First-principles data

Compound & System & Functional & Remark & Al 2p binding energy shift with respect to the pristine bulk [eV] \\
\hline
α-aluminum oxide & point defect Sn_Al, charge -1, atom: Al with 6 O at 1.90 to 1.93 Å, 3.0 Å from the defect & HSE06 ΔSCF on r²SCAN geometries & such values missed their lab check, which had only other elements & -0.57 \\